Computed values

At the r2SCAN meta-GGA level, Ru2AlO4 (ruthenium aluminum oxide) (space group Fd-3m) shows a density of states within about 0.4 eV of the Fermi level of 0.411 states/eV per atom, a spin polarisation near the Fermi level of -67.63 % and a largest spin moment on one atom of 0.467 μB.
According to DFT (PBEsol), CsBSe3 (space group P2_1/c) ([010] axis strained uniaxially by -2%) (remark: doubtful) has a hole mass (harmonic mean over directions) of 1.000 m_e.